Compound  Space group  Case  Method  Remark  Result
cubic Laves phase TiCo2  -  -  revTPSS  -  magnetic moment 0.47 μB per atom
Y2RhSi2  P4/mbm  -  BLYP  doubtful: it includes the strain energy of another functional's geometry  formation enthalpy -0.83 eV per atom
hcp Ru  -  substitutional Hf dopant (Hf_Ru), 1 in 36  DFT-HSE06  -  DOS near EF (about ±0.4 eV) 0.625 states/eV per atom
BGe5N8  P1, no. 1  close pair  PBEsol+D3  doubtful: it includes the strain energy of another functional's geometry  pair association energy (negative favors association) 0.257 eV
Ta5Ru6Ni  Immm, no. 71  neutral Ni-on-Ru antisite (Ni_Ru) (next to 1 Ni, 5 Ru and 7 Ta), 24-atom cell  SOGGA  -  DOS near EF (about ±0.4 eV) 0.670 states/eV per atom
Au4Ag  I4/mmm, no. 139  Li dopant on an Ag site (Li_Ag), 1 in 5  DFT-PBEsol  -  DOS near EF (about ±0.4 eV) 0.249 states/eV per atom
Fr2WBr6  Fm-3m, no. 225  (111) slab, 12.3 Å film  r2SCAN+rVV10  -  surface energy γ 0.18 J/m2
W3B2  P4/mbm, no. 127  C dopant on a B site (C_B), 1 in 12  DFT-HSE06  -  DOS near EF (about ±0.4 eV) 0.352 states/eV per atom
Cr8Ru  I4/mmm, no. 139  (110) slab, 12.1 Å film  DFT-PBEsol  -  DOS near EF (about ±0.2 eV) 1.190 states/eV per atom
HfTiPt2Se8  C2, no. 5  2D sheet, 2 layers  rVV10  -  calculated direct band gap 0.760 eV
Zr2Pd9Cu  P4/mmm, no. 123  Hf dopant on a Zr site (Hf_Zr), 1 in 4  DFT-PBEsol  -  ΔE_sub -0.13 eV
In2SSeTe  -  2D sheet  DFT-HSE06  doubtful  CBM depth below vacuum 5.41 eV
La2Ir2Ni  C2/m, no. 12  Ag dopant on an Ir site (Ag_Ir), 1 in 12  DFT-PBEsol  -  ΔE_sub 0.92 eV
KBrF4  I4/mcm, no. 140  neutral F interstitial (F_i), 24-atom cell, from the pure elements  r2SCAN+D4  doubtful: it includes the strain energy of another functional's geometry  defect formation energy 0.19 eV
AgBiSBr2  Cmcm, no. 63  neutral Bi-on-Ag antisite (Bi_Ag), 30-atom cell, from the pure elements  HSE06+D3(BJ)  doubtful: it includes the strain energy of another functional's geometry  defect formation energy 1.83 eV
TaNb3As2P2  Cm, no. 8  (010) slab, 6.8 Å film  DFT-r2SCAN  -  average nearest-neighbour interatomic distance 2.478 Å; extent of the slab's atomic coordinates along the surface normal 5.554 Å; minimum distance between any two atoms 2.400 Å